{"formula": "aqueous-phase [Hf(SO4)(OH)2(H2O)3]", "case": "distorted octahedral, singlet, ligand bound by 1 sulfuryl O; ligand, in any protonation state: sulfate", "xc": "B3LYP-D4/C-PCM with no outer waters", "O–H bond length of the H with the most positive partial charge [Å]": 0.972, "zero-point vibrational energy (ZPVE) [kJ mol⁻¹]": 300.7, "CN of Hf": 6}
{"formula": "amorphous Ga-Zn oxide (Ga:Zn = 1:2)", "case": "Zn atom (neighbours O at 1.90, 1.96 and 2.02 Å; nearest metal Zn at 2.79 Å; 1.71 Å from the defect) with the most spin in its sphere at an O vacancy (charge +1; the missing O was bonded to 4 Zn; nearest metals Zn at 1.7 Å, Zn at 2.1 Å, Zn at 2.1 Å, Zn at 2.6 Å and Zn at 3.2 Å)", "xc": "HSE06 on r2SCAN geometries", "remark": "a learned potential made the glass; this form is never the stable one in HSE06", "s contribution to the local spin moment in the PAW sphere [electrons]": 0.073, "spin-up minus spin-down p occupancy of the atom's PAW sphere [electrons]": 0.061, "n_d↑ − n_d↓ in the atom's PAW sphere [electrons]": 0.002}
{"formula": "amorphous Si3N4 with 4.3 NH2 and 4.3 NH per nm²", "case": "reaction phenol → OPh* + H* (by O-H scission, opening one of the surface's Si-N bonds), 1.16 nm² cell", "xc": "ωB97M-V//r2SCAN+rVV10", "remark": "not checked against measurements; its edge-sharing tetrahedra may be unusually reactive; one patch of a glass that a learned potential made; the slab has a lower form", "adsorbed-product state energy with respect to the isolated reactants [eV]": -1.48}
{"formula": "the gas-phase ion-pair formation e⁻ + FeBr2(CO) → FeBr2⁻ + CO⁺ + e⁻", "xc": "PBE0-D3(BJ)//ωB97X-D3(BJ)", "remark": "not checked against measurements", "thermochemical threshold E_th(0 K) [eV]": 12.55}
{"formula": "cubic Y2O3", "case": "C interstitial, in the lowest form on its migration path", "xc": "PBEsol", "remark": "a rival form or path lies close; not checked against measurements", "defect relaxation volume in charge state +4 at E_F = E_VBM [Å³]": 17.8, "V_rel (q = +4, E_F = CBM) [Å³]": 34.2}
{"formula": "amorphous SiO2 with 4.1 OH/nm²", "case": "reaction O-H* + MoCp2H2 → O-MoH(C5H5)2* + H2 (MoCp2H2 = bis(cyclopentadienyl)dihydridomolybdenum), 1.45 nm² cell, gas at 10 Pa", "xc": "transition-state theory on r2SCAN+rVV10", "remark": "this method missed its lab check on sticking probabilities; a higher saddle may lie on the way; one patch of a glass that a learned potential made; the adsorbed and transition states count from slightly different forms of the surface; the reference surface relaxed to a lower form; the slab has a lower form; the surface rearranged as it relaxed", "Arrhenius activation energy for reaction from the adsorbed state (250 °C) [eV]": 1.39, "log10 of the prefactor of the reaction from the adsorbed state in s⁻¹ at 250 °C": 13.0, "log10 of the rate constant from the adsorbed state in s⁻¹ at 250 °C": -0.4}
{"formula": "transfer of hfac from adsorbed Ru(hfac)(CO)2 to the Ru(0001) surface to leave adsorbed Ru(CO)2", "case": "hfac: hexafluoroacetylacetonate", "xc": "harmonic transition-state theory on optB88-vdW//rev-vdW-DF2", "remark": "the same calculation in rev-vdW-DF2 missed its lab check on barriers; the saddle has no imaginary mode on a rigid slab; the barrier may be too low, as DFT didn't follow the whole path", "log₁₀ of the forward rate constant k_f (s⁻¹) at 200 °C": 5.9, "log₁₀ of the forward rate constant k_f (s⁻¹) at 300 °C": 7.1, "log₁₀ of the forward rate constant k_f (s⁻¹) at 400 °C": 8.0, "common logarithm of the rate constant of the back reaction in s⁻¹ per site, at 300 °C and unit coverages": 8.7}
{"formula": "the gas-phase silylation IrH(CO)4 + Si2H6 → Ir(SiH3)(CO)4 + SiH4", "xc": "transition-state theory with Eckart tunneling on r2SCAN-D4//ωB97X-D3(BJ)", "remark": "not checked against measurements", "log₁₀ of the rate coefficient in cm³ molecule⁻¹ s⁻¹ at 100 °C in the high-pressure limit": -44.2, "log₁₀ of the rate coefficient in cm³ molecule⁻¹ s⁻¹ at 200 °C in the high-pressure limit": -37.7, "log₁₀ of the rate coefficient in cm³ molecule⁻¹ s⁻¹ at 300 °C in the high-pressure limit": -33.5, "log₁₀ of the rate coefficient in cm³ molecule⁻¹ s⁻¹ at 400 °C in the high-pressure limit": -30.5}